First-principles data

| Formula | System | Theory | Remark | Isotropic hyperfine parameter a for ²⁷Al [MHz] | ²⁷Al anisotropic hyperfine constant b (A∥ = a + 2b) [MHz] |
|---|---|---|---|---|---|
| wurtzite aluminium nitride | silicon replacing aluminum next to an aluminum-site vacancy, charge 0, spin 1, about C1 symmetry, nucleus: Al with 4 N at 1.87 to 1.89 Å, 3.79 Å from the atom with the most spin, mean of 2 alike | HSE06 | the isotropic part lacks core polarization | -14.0 | 0.55 |